compound  symmetry  system  method  remark  result  measured
isolated neutral Ti–Pd diatomic system  -  zero of energy at infinitely separated atoms, lowest electronic state obtained  scalar-relativistic LDA  not checked against measurements  V(r = 2 Å) -3.994 eV  -
reaction Mo(N(CH3)2)4* → Mo(N(CH3)2)3* + N(CH3)2* on Mo(110) precovered with 24.0 B per nm²  -  surface cell area 1.75 nm²  RPBE//rev-vdW-DF2  the saddle has no imaginary mode on a rigid slab; the surface itself rearranges; the search may have missed a lower arrangement of the layer; the clean surface's value is doubtful; the top lies below the separated reactants or products  coverage-induced shift of the transition-state energy from its clean-surface value, both relative to the gas phase -0.53 eV  -
interstitial Sc impurity in hydrogenated silicon carbonitride dielectric (amorphous SiCN:H, [H] = 39 at.%)  -  charge state +3, averaged over the lowest-energy site in each cell  DFT (r2SCAN)  this method missed its lab check; the glass is a bond-switching model  nearest-neighbour distance from Sc 2.05 Å  -
P2 adsorbed on Al-terminated Al3Ti(110)  -  -  optB88-vdW//rev-vdW-DF2  the same calculation in rev-vdW-DF2 missed its lab check  formation energy ΔE$_f$ with respect to gaseous PH$_3$ and H$_2$ -2.07 eV  -
sp²-bonded amorphous BN  -  one N2 molecule, static, min.-energy site, 1 cell, d(center–nearest atom) = 2.74 Å in pristine glass, min. contact d(N···B) = 2.82 Å  r2SCAN+rVV10  the glass is a bond-switching model; for the intact gas, which may also react with the glass  QTAIM charge of the molecule -0.05 e; bond length of the molecule 1.113 Å; largest single-atom displacement of the glass network 0.20 Å; distortion energy of the glass matrix 0.07 eV  -
rhodium aluminide  Pm$\bar{3}$m  migration of the fluorine interstitial, HF/H$_2$ atmosphere at 1 bar per gas, treated as a dilute solid solution with no compound precipitation  r2SCAN + harmonic transition-state theory  not checked against measurements  log₁₀[Φ/(atoms m⁻¹ s⁻¹)] at 100 °C -39.5; log₁₀[Φ/(atoms m⁻¹ s⁻¹)] at 400 °C -13.9; log₁₀[Φ/(atoms m⁻¹ s⁻¹)] at 800 °C -2.0  -
amorphous In-Ga-Zn-O (In:Ga:Zn = 4:2:3)  -  In atom (bonded to 6 O; 3.08 Å from the defect) at interstitial H (charge +1; as a hydroxyl; nearest metals Zn at 2.4 Å, In at 2.5 Å, Zn at 2.6 Å, In at 2.7 Å and Ga at 3.0 Å)  DFT (r2SCAN)  such values missed their lab check, which had only other elements; a learned potential made the glass  QCC C_Q for In-115 -223 MHz; quadrupole asymmetry parameter η 0.70  -
bixbyite In2O3  Ia-3  Mg on In's site next to a vacancy of O, charge +2, spin 1/2, on the In site with 6 O at a mean 2.19 Å, about C1 symmetry, nucleus: In with 6 O at 2.11 to 2.27 Å, 2.27 Å from the atom with the most spin  r2SCAN on HSE06 geometries  -  quadrupolar coupling constant C$_Q$ of ¹¹⁵In 154 MHz; atomic spin population (Voronoi partitioning) -0.005 electrons  -
monoclinic (P21/c) ZrO2 with Se on 1.56% of the anion sites  -  relaxed lattice, Zr$_{32}$O$_{63}$Se simulation cell  r2SCAN+rVV10  -  monoclinic angle β 98.9 degrees; volume per cation 35.20 Å^3  -
copper dialuminide  I4/mcm  point defect $\mathrm{F_{i}}$, p(F$_2$) = 1 bar, compound formation neglected  r2SCAN+rVV10 on rescaled r2SCAN geometries  not checked against measurements; beyond the dilute limit, so only a formal value  log10 of the fluorine solubility (atoms per host atom) at 100 °C 38.6; log10 of the fluorine solubility (atoms per host atom) at 400 °C 19.4; log10 of the fluorine solubility (atoms per host atom) at 800 °C 10.5  -
the reaction TaI5* + Al* → TaI4* + AlI* on Al-terminated Al3Ta(110)  -  -  RPBE//rev-vdW-DF2  this method puts whole depositions too far uphill; the surface itself rearranges  reaction energy at infinite separation of the adsorbed species -0.95 eV  -
WHF + H channel of gas-phase WH$_2$F dissociation  -  -  CCSD(T)//ωB97X-D3(BJ)  not checked against measurements  BDE(0 K) 3.01 eV  -
O vacancy with added 2 F near the interface of orthorhombic Hf0.5Zr0.5O2(100) on amorphous SiO2  -  d = 0.3 Å from interface 1, in the o-Hf$_{0.5}$Zr$_{0.5}$O$_2$ region  HISS  one site in one model; shallow levels aren't counted; the defect moves or rebonds away from this site  favored charge state at E$_F$ = E$_V$ of orthorhombic Hf$_{0.5}$Zr$_{0.5}$O$_2$ 2 e; favoured charge state with the Fermi level at the conduction band edge of orthorhombic Hf$_{0.5}$Zr$_{0.5}$O$_2$ 0.00 e  -
indium monoantimonide  F$\bar{4}$3m  -  DFT (r2SCAN)  -  a 6.558 Å  a = 6.479 Å (zincblende)
two-layer WSe$_2$/MoSSe heterostack (bottom to top: WSe$_2$, then Se-Mo-S, on sites AbA CaC)  -  stacking order: bottom → top, anions: uppercase, in-plane lattices: strained to match  HSE06-D3(BJ) on r2SCAN+rVV10 geometries  not checked against measurements  dipole potential step (upper vacuum relative to lower vacuum) -757.2 mV  -
indium zinc oxide (amorphous, 1 In per 5 Zn)  -  In atom (neighbours O at 2.07, 2.07, 2.15 and 2.19 Å; H at 2.00 Å; nearest metal Zn at 3.03 Å; 2.0 Å from the defect) at an O vacancy holding one H (charge 0; as H on metal; the missing O was bonded to 2 In and 1 Zn; nearest metals In at 2.3 Å, Zn at 2.5 Å, Zn at 2.6 Å, In at 2.7 Å and In at 2.8 Å)  DFT (r2SCAN)  not checked against measurements; a learned potential made the glass; the structure isn't a minimum in HSE06; this method's Ga and In couplings were 30 to 70% too small in two measured radicals; the isotropic part lacks core polarization; this form is never the stable one in HSE06  A$_{iso}$(¹¹⁵In) 39.8 MHz; principal value of A(¹¹⁵In) with the smallest magnitude 33.7 MHz; principal hyperfine parameter A$_{ii}$ of ¹¹⁵In (second largest in magnitude) 34.3 MHz; largest-magnitude principal value of the ¹¹⁵In hyperfine tensor 51.4 MHz  -
isolated neutral Ru–Hg diatomic system  -  zero of energy at infinitely separated atoms, lowest electronic state obtained  scalar-relativistic MP2  not checked against measurements  V(r = 0.4 Å) 7956.8 eV; V(r = 1 Å) 278.8 eV; V(r = 1.1 Å) 178.5 eV; V(r = 1.2 Å) 116.8 eV; V(r = 1.3 Å) 76.82 eV; V(r = 1.4 Å) 50.31 eV  -
gaseous Rh(CO)(PH3)  -  name: carbonyl(phosphine)rhodium  CCSD(T)//ωB97X-D3(BJ)  not checked against measurements; a ground state's spin is unsure  adiabatic ionization energy (AIE) 7.03 eV  -
Si substituting for Ti at the asymmetric 82° grain boundary (-1 3 -2)/(-1 0 1) in C54 TiSi2  -  lowest arrangement found, 4.97 antisite atoms per nm², with a the shortest axis and c the longest  LAK + Landauer transport  the same calculation in r2SCAN missed its lab check on pure metals' clean boundaries  area-normalized resistance 2.51 fΩ m²; mean electron reflection probability for incidence from the ($\bar{1}$ 3 $\bar{2}$) grain 61.3 %; mean electron reflection probability for incidence from the ($\bar{1}$ 0 1) grain 62.1 %; Landauer G/A 0.2456 ×10¹⁵ S/m²  -
Ti-O bond breaking by HCl(aq) in TiO$_2$ modeled as a Ti(OH)$_2$F-OTi(OH)$_3$ cluster  -  3 more waters included explicitly, 1 mol dm⁻³ etchant with its components already associated, metal first takes up the new ligand  PBE0-D3(BJ)/SMD//B3LYP-D4  this method missed its lab check; includes the metal's uptake of water; the metal may hold too few waters; forms with a further bridge, which can be much lower, were left out  G(product complex) − G(separated reactants) at 25 °C 8.5 kJ mol⁻¹  -
InGaZnO4  P2/m  Se on O's site, with its cations ordered, on the O site with 2 Ga + 2 Zn neighbours at a mean 2.03 Å, net spin 0 μB at charge +2 and 1 μB at charge +1  DFT (r2SCAN)  one charge is never the lowest (negative U); one vibration describes it poorly; from an extrapolated curve; such barriers missed their lab check, and real ones can be far lower  classical h⁺ capture barrier (CCD curve crossing, q$_{initial}$ = +1) 0.58 eV  -
the (10-11) twin boundary in corundum Al2O3  -  -  DFT (r2SCAN)  a lower structure may exist  shortest Al–Al interatomic distance 2.57 Å; shortest Al–O separation 1.67 Å; shortest O–O interatomic distance 2.36 Å  -
an O vacancy near the interface of amorphous HfO2 on amorphous InGa3Zn2O8  -  0.9 Å into the amorphous HfO2 from interface 2, at a site bonded to 2 Hf + 1 Zn  DFT (r2SCAN)  one site in one model; not converged with the cell's size; a lower structure may be missing; the same calculation in HSE06 missed its lab check  U_eff (q = +1) -0.75 eV  -
InGaZnO4 (R3m) with Nb on 11.1% of the Zn sites (1.4×10²¹ cm⁻³)  -  crystal with Ga and Zn in separate layers, periodic array of neutral dopants, at the undoped r2SCAN lattice, no spin-orbit coupling  LAK on r2SCAN geometries  the same calculation in HSE06 missed its lab check  calculated E$_g$(doped) − E$_g$(undoped), taken between host-like band edges 0.213 eV  -